{"formula": "RuMgLa2O6", "sg": "R-3", "case": "point defect P_i", "xc": "r²SCAN", "volume that one added P atom takes up [Å³]": 24.2, "change of the cell's net moment with one P atom added [μB]": -5}
{"formula": "Co7W", "sg": "P-6m2", "case": "point defect P_i", "xc": "r²SCAN", "volume that one added P atom takes up [Å³]": 23.7, "change of the cell's net moment with one P atom added [μB]": 9.66}
{"formula": "CaFeO2", "sg": "P-421m", "case": "interstitial P", "xc": "r2SCAN+U", "remark": "with one O atom pushed out of its site", "volume that one added P atom takes up [Å³]": 32.9}
{"formula": "Cu2AgSbTe4", "sg": "I-42m", "case": "point defect P_i", "xc": "r2SCAN+rVV10", "volume that one added P atom takes up [Å³]": 14.5, "change of the cell's net moment with one P atom added [μB]": 0.00}
{"formula": "pyrochlore Ru2Lu2O7", "case": "point defect P_i", "xc": "r²SCAN", "volume that one added P atom takes up [Å³]": 13.6, "change of the cell's net moment with one P atom added [μB]": 1.13}
{"formula": "Ru3Ta", "sg": "P-6m2", "case": "point defect P_i", "xc": "r²SCAN", "volume that one added P atom takes up [Å³]": 17.8, "change of the cell's net moment with one P atom added [μB]": 0.00}
{"formula": "FeScB4", "sg": "Pbam", "case": "point defect P_i", "xc": "r²SCAN", "remark": "with one B atom pushed out of its site", "volume that one added P atom takes up [Å³]": 16.5}
{"formula": "FeDy2N3", "sg": "Immm", "case": "point defect P_i", "xc": "r²SCAN", "remark": "4f moments left out", "volume that one added P atom takes up [Å³]": 21.1, "change of the cell's net moment with one P atom added [μB]": 0.00}
{"formula": "calcio-olivine (Ca2SiO4)", "case": "point defect P_i", "xc": "r²SCAN", "volume that one added P atom takes up [Å³]": 19.7, "change of the cell's net moment with one P atom added [μB]": 1}
{"formula": "Ti4GeN2", "sg": "Cmcm", "case": "point defect P_i", "xc": "r²SCAN", "remark": "with one N atom pushed out of its site", "volume that one added P atom takes up [Å³]": 22.7}
{"formula": "Hf2GaC", "sg": "P63/mmc", "case": "interstitial P", "xc": "r²SCAN", "remark": "with one Ga atom pushed out of its site", "volume that one added P atom takes up [Å³]": 3.8}